Simulation summary

According to LAK on r²SCAN geometries, an O atom (bonded to 2 In and 2 Zn; 3.39 Å from the defect) at interstitial H (charge -1; as a hydroxyl; nearest metals Zn at 2.5 Å, In at 2.7 Å, In at 2.9 Å, Zn at 3.0 Å and In at 3.4 Å) in amorphous InGaZnO4 of low density (5.24 g/cm³) (remark: such values missed their lab check; a learned potential made the glass; the structure isn't a minimum in HSE06; it may ionize in a larger cell; metals trap two of the electrons, and in HSE06 such forms are almost never as stable as charge +1; the sign means little, as η is near 1) has a C_Q(¹⁷O) of -2.59 MHz.